First-principles data

Task: estimate the r2SCAN+rVV10 result for bis(ethylcyclopentadienyl)ruthenium adsorbed on a full inhibitor layer of pinacolborane (bound by HBpin → BC6H12O2* + ½ H2; 2.5 per nm²), less one molecule per cell, on bare Ru(0001) surface (1.57 nm² supercell) (remark: not checked against measurements).
Answer: molecular adsorption energy (negative if bound) -0.58 eV

Task: estimate the r2SCAN+rVV10 result for (cyclopentadienyl)trimethoxohafnium adsorbed on a full inhibitor layer of (dimethylamino)trimethylsilane (bound by SiMe3(NMe2) + H* → SiC3H9* + C2H7N; 2.5 per nm²) on amorphous HfO2 with 6.7 OH per nm² (1.19 nm² cell) (remark: not checked against measurements; one patch of a glass that a learned potential made).
Answer: molecular adsorption energy (negative if bound) -0.90 eV

Q: What does HSE06-D3(BJ)//r2SCAN+rVV10 give for (tert-butylimido)tris(dimethylamido)tantalum adsorbed on a full inhibitor layer of (dimethylamino)trimethylsilane (bound by SiMe3(NMe2) + H* → SiC3H9* + C2H7N; 2.8 per nm²), less one molecule per cell, on a-SiO2 (4.1 OH/nm²) (1.45 nm² supercell) (remark: not checked against measurements; one patch of a glass that a learned potential made; the slab has a lower form)?
A: The molecular adsorption energy (negative if bound) is -0.89 eV.

Task: estimate the r2SCAN+rVV10 result for HfI4 adsorbed on a full inhibitor layer of aniline (bound by aniline → C6H6N* + ½ H2; 2.7 per nm²) on bare W(110) (1.48 nm² cell) (remark: not checked against measurements).
Answer: molecular adsorption energy (negative if bound) -1.05 eV

Task: estimate the optB88-vdW//r2SCAN+rVV10 result for bis(ethylcyclopentadienyl)ruthenium adsorbed on a full inhibitor layer of 1-octanethiol (bound by OctSH → C8H17S* + ½ H2; 5.6 per nm²) on bare TiN(100) slab (1.78 nm² supercell) (remark: not checked against measurements; its electronic state is in doubt).
Answer: molecular adsorption energy (negative if bound) -0.66 eV

Task: estimate the rev-vdW-DF2//r2SCAN+rVV10 result for (2,4-dimethylpentadienyl)(ethylcyclopentadienyl)ruthenium adsorbed on a full inhibitor layer of aniline (bound by aniline → C6H6N* + ½ H2; 5.4 per nm²) on bare Cu(111) surface (1.48 nm² supercell) (remark: not checked against measurements).
Answer: molecular adsorption energy (negative if bound) -0.46 eV